Calculated properties

| formula | symmetry | theory | electronic density of states near the Fermi level (within about 0.4 eV) [states/eV per atom] | Hill-averaged shear modulus G_H [GPa] | VRH-averaged elastic modulus E [GPa] | highest Γ-point phonon frequency of the simulation cell [1/cm] | alloy formation enthalpy from the I4/mmm parent compounds YC2 and LaC2 [meV atom⁻¹] | Poisson's ratio (Voigt–Reuss–Hill average) |
|---|---|---|---|---|---|---|---|---|
| La3YC8 | Immm | HSE06 | 0.271 | 41.18 | 108.9 | 1736 | 25.27 | 0.322 |